First-principles data

| crystal | space group | method | remark | heat of formation [eV atom⁻¹] | measured |
|---|---|---|---|---|---|
| UNi₂Si₂ | P4/nmm | PET-OMat-S (machine-learned potential) | - | -0.6 | - |
| Cu₂SnTe₃ | Imm2 | r2SCAN | - | -0.2 | Cu2SnTe3 (phase not stated): formation enthalpy -118.7 kJ/mol (298 K, EMF) |
| TaNbTe | P4mm | rVV10 | - | -0.2 | - |
| Ag₄Si₃ | I4mm | r2SCAN | - | 0.4 | - |
| Ru5RhPt2 | P3m1 | PET-OMAD-S (machine-learned potential) | - | 0.0 | - |
| Ta2Ir5RuAl4 | I4/mmm | PBEsol | - | -0.8 | - |
| Ti₄Se₅S₃ | Pm | r2SCAN+D3(BJ) | - | -1.4 | - |
| γ-Cu₃Sn | Fm-3m | MACE-MPA-0 (machine-learned potential) | - | 0.1 | Cu3Sn (ε): formation enthalpy -30 kJ/mol |
| La₃LuRu₄Sn₂ | Amm2 | PBEsol | - | -0.3 | - |
| PdFe6 | C2/m | PET-OMat-S (machine-learned potential) | - | 0.0 | - |
| Si₂CO₆ | C222 | SCAN | doubtful: it includes the strain energy of another functional's geometry | -2.3 | - |
| HfTaSnSe₆ | P3m1 | r2SCAN+D3(BJ) | - | -0.9 | - |